Simulation summary

Cu at the Si position in 4H-carborundum (polytype 4H, site Si(h), charge state 0, 3 unpaired e⁻, avg. over directions) was studied in r²SCAN + T-matrix and Boltzmann transport (remark: this method missed its lab check; leaves out scattering by the defect's spin or reorientation; rough, as it's largely extrapolated to long waves), where its lattice part of the thermal conductivity at room temperature with 1 × 10²¹ defects per cm³ equals 85.3 W/m-K.